Calculated properties

Formula  Symmetry  System  Functional  Remark  Result
reaction Ru(CH3C(CH)C(CH2)CH3)* → Ru* + CH3C(CH)C(CH2)CH3* on Ru/Si-terminated CsCl-type RuSi(110)  -  -  RPBE//rev-vdW-DF2  this method puts whole depositions too far uphill  reaction energy with each species adsorbed separately 1.20 eV
wurtzite AlN with Y on 50% of the cation sites  -  stress-free, one quasi-random Al24Y24N48 cell, single domain  DFT (r2SCAN)  the same calculation in r2SCAN+rVV10 missed its lab check  piezoelectric coefficient d33 32.2 pm/V; piezoelectric coefficient d31 -13.4 pm/V; piezoelectric coefficient d15 -3.5 pm/V; d33,f (clamped film, along c) 14.75 pm/V
diamond cubic Si  Fd-3m  Mn on Si's site, charge -1, spin 2, about Cs symmetry, nucleus: Si with 3 Si at 2.33 Å and 1 Mn at 2.43 Å, 2.43 Å from the atom with the most spin  hybrid DFT (HSE06)  may be spin-contaminated; the isotropic part lacks core polarization  eigenvalue of A(²⁹Si) closest to zero 16.7 MHz; middle principal silicon-29 HFC value by magnitude 17.4 MHz; largest-magnitude principal value of the ²⁹Si hyperfine tensor 17.9 MHz
[WO₂(C₆H₅O)(OH)(H₂O)₂] dissolved in water  -  distorted octahedral, singlet, ligand bound by 1 phenolic O; ligand, in any protonation state: phenolate  B3LYP-D4/C-PCM with no outer waters  -  bond length from W to the ligand's phenolic O 1.941 Å; W–oxo bond length 1.739 Å; W–O(hydroxide) bond distance 1.937 Å; shortest W–OH2 bond length 2.337 Å; greatest tungsten–oxygen bond length to an aqua ligand 2.355 Å